Compound; Symmetry; System; Theory; Lowest optical phonon at the zone centre (negative if imaginary) [cm⁻¹]
ordered Mg0.75Zn0.25S; Pm-3m; -2.25% biaxial strain in the (001) plane; PET-OMAD-S+D3(BJ) (machine-learned potential); 42.50
GeAsO3; Fm-3m; -; SevenNet-l3i5 (machine-learned potential); -279.8